DFT results

InGaS3 [P61] by DFT-HSE06 -> electronic permittivity 5.22, refractive index 2.29, birefringence 0.041, reflectance below the gap 0.153, electronic polarisability 16.7 Å³ per formula unit
monoclinic IrSr₃O₆ [P2₁/c] by DFT-HSE06 -> electronic permittivity 4.59, refractive index 2.14, birefringence 0.048, reflectance below the gap 0.132, electronic polarisability 19.1 Å³ per formula unit
orthorhombic thallium metavanadate (TlVO₃) [Pbcm] by DFT-HSE06 -> electronic permittivity 4.07, refractive index 2.02, birefringence 0.059, reflectance below the gap 0.114, electronic polarisability 10.1 Å³ per formula unit
monoclinic Sr₂Sb₂O₂S₃ [C2/m] by DFT-HSE06 -> electronic permittivity 7.51, refractive index 2.74, birefringence 1.140, reflectance below the gap 0.217, electronic polarisability 32.4 Å³ per formula unit
monoclinic Cu₃Cs₄F₁₀ [C2] by r2SCAN and HSE06 -> electronic permittivity 2.32, ionic permittivity 4.65, refractive index 1.52, birefringence 0.027, reflectance below the gap 0.043, electronic polarisability 22.8 Å³ per formula unit
monoclinic Bi₁₀O₂₄Se₃ [C2] by DFT-r2SCAN -> electronic permittivity 4.75, ionic permittivity 25.4, refractive index 2.18, birefringence 0.109, reflectance below the gap 0.138, electronic polarisability 76.0 Å³ per formula unit
calcium ferrite-type MgAl2O4 [Pnma] by DFT-HSE06 -> electronic permittivity 3.07, refractive index 1.75, birefringence 0.011, reflectance below the gap 0.075, electronic polarisability 5.83 Å³ per formula unit [measured: MgAl2O4 (Fd-3m): electronic permittivity = 3 (from n squared); MgAl2O4 (spinel, Fd-3m): refractive index = 1.718 (isotropic)]
tetragonal SrBaO₂ [P4/mmm] by DFT-r2SCAN (remark: has imaginary modes) -> electronic permittivity 3.71, refractive index 1.93, birefringence 0.001, reflectance below the gap 0.100, electronic polarisability 8.79 Å³ per formula unit, highest polar longitudinal frequency 450 cm-1